formula  symmetry  case  method  remark  VBM depth below vacuum [eV]  experiment
(110) NiZrGe half-Heusler surface  -  4.1 Å thick film  vdW-DF  -  3.69  -
(112̄0) rhombohedral Hg₃CdTe₄ surface  No. 160  9.2 Å thick film  PBEsol  doubtful: the cells may differ in a second way, such as a distortion that only some of them made, so their differences needn't come from the stated change  4.98  -
(100) orthorhombic GaIn₄As₂Sb₃ surface  No. 44  8.9 Å thick film  SCAN+rVV10  -  4.75  -
(001) orthorhombic ZnO surface  No. 62  13.0 Å thick film  LDA  -  5.73  ZnO (P63mc): ionisation energy = 7.47 eV
monoclinic BiInS  No. 12  two-dimensional crystal, 2-layer-thick film  r2SCAN+D3(BJ)+SOC  -  4.52  -
(112̄0) trigonal Sn₂PbS₃ surface  No. 164  4.1 Å thick film  PBEsol  -  4.82  -
(110) cubic BiGaZn surface  No. 216  9.3 Å thick film  rev-vdW-DF2  -  4.13  -
(101) tetragonal In₂BaTe₄ surface  No. 125  8.1 Å thick film  r2SCAN+D4  -  5.37  -
(100) orthorhombic CsHO surface  No. 62  8.8 Å thick film  HISS  -  5.19  -
(112̄0) rhombohedral ZnMgSSe surface  No. 160  4.0 Å thick film  vdW-DF-cx  -  6.33  -
Ga₂TeSe  -  neutral Te vacancy defect (Vac_Te) in a sheet, 32-atom simulation cell  r2SCAN+D3(BJ)  -  5.45  -
(001) tetragonal TlKCl₄ surface  No. 88  15.1 Å thick film  PBEsol+D3(BJ)  -  7.50  -